B2 nitinol by DFT-PBEsol -> D(E) averaged from about 0.2 eV below to about 0.2 eV above E_F 1.374 states/eV per atom, mean carrier speed at the Fermi energy 3.456 10⁵ m/s